First-principles data

VZn₅Ag₂ (space group I4/mmm, No. 139) by PET-OMat-S (machine-learned potential) -> volume 15.3 Å³ per atom